Task: estimate the G₀W₀@r2SCAN result for monoclinic InCa2PN4 [#4] (start: r²SCAN).
Answer: least direct gap by G0W0 from r2SCAN 3.20 eV and excess of the least direct gap over the band gap by G0W0 from r2SCAN 0.02 eV